First-principles data

r²SCAN+rVV10 run on orthorhombic Sr₂GeSe₂S₂ in No. 40, (010) slab, S termination above 2 Se, Ge, Sr, S and 2 Sr, from the bulk band edges finished: electron affinity χ = 5.5 eV
r2SCAN run on SrMo0.25Cr0.75O4 in I41/a, random alloy finished: mixing energy = 3.4 meV/atom, alloy interaction parameter = 0.107 eV per shared site, calculated density = 4.22 g/cc, deviation from Vegard's law, (V − V_Vegard)/V_Vegard = 0.2 %